Simulation summary

| Crystal | Symmetry | Case | Method | Vacuum work function [eV] |
|---|---|---|---|---|
| Rh5V(010) slab | Cmmm | 5.6 Å film | r²SCAN | 4.7 |
| As2LaPd7(100) slab | I4/mmm | 8.3 Å film | HSE06 | 4.0 |